DFT results

Calculations on ordered Mg<sub>0.5</sub>Zn<sub>0.5</sub>Ga<sub>2</sub>N<sub>2</sub>F<sub>2</sub> (F-43m) with PBE (remark: doubtful) yield a DOS within ~0.4 eV of E<sub>F</sub> of 0.060 states/eV per atom.